Within r2SCAN, the (10-10) surface plane of trigonal Co2 Ga3 Ni1 (P-3m1, No. 164) (3.5 Å film) is found to have a net magnetic moment μ of 0.48 μB per atom.
The (101) surface plane of tetragonal Co1 Rh1 (I4_1/amd, No. 141) (13.0 Å film) was studied in HSE06, where its net magnetic moment μ equals 1.58 μB per atom.
Within MS-B86bl, tetragonal Co1 Ni4 Pd1 (P4mm, No. 99) is found to have a net magnetic moment μ of 0.83 μB per atom.
Within r2SCAN, tetragonal Al1 Co2 Cu2 (I4/mmm, No. 139) (remark: doubtful: it relaxed to a cell whose proportions differ from the given one's by over 8%) is found to have a net magnetic moment μ of 0.61 μB per atom.
Within PBEsol, the (110) surface of Hf2FeCu (P4/mmm) (8.8 Å film) is found to have a net magnetic moment μ of 0.00 μB per atom.
A (100) film of Fe10Si (about 10 Å thick) was studied in optPBE-vdW, where its net magnetic moment μ equals 2.08 μB per atom.
Within r2SCAN, the (10-10) surface plane of hexagonal Cr1 Ir2 (P-62m, No. 189) (12.4 Å film) is found to have a net magnetic moment μ of 0.50 μB per atom.
Within PBEsol, the (10-11) surface plane of hexagonal triiron aluminide (P6_3/mmc, No. 194) (9.0 Å film) is found to have a net magnetic moment μ of 1.66 μB per atom.